| Crystal | Space group | System | Method | Surface energy per unit area [J/m2] |
|---|---|---|---|---|
| Ti<sub>6</sub>N<sub>5</sub> (titanium nitride) | C2/m, No. 12 | (110) surface plane, 8.5 Å thick film | r²SCAN | 2.66 |